DFT results

With r2SCAN+rVV10, we obtain for single-layer CuSbP2Se6 with the CuInP2S6 structure (in a form with the mobile ion in the middle plane, moved towards the other metal, on the polar form's lattice) (remark: not checked against measurements) an energy difference ΔE vs. the polar structure of 8.26 meV per 10-atom cell.